Crystal  Symmetry  System  Method  Bader charge on Li [e]  Local magnetic moment on Li [μB]  Relaxation volume [Å³]  d<sub>min</sub>(Li-Al) [angstrom]  d<sub>min</sub>(Li-Ni) [angstrom]
Ni<sub>2</sub>Al<sub>3</sub>  P-3m1  Li-on-Ni substitution (Li<sub>Ni</sub>)  r²SCAN  0.79  0  4.2  2.41  2.67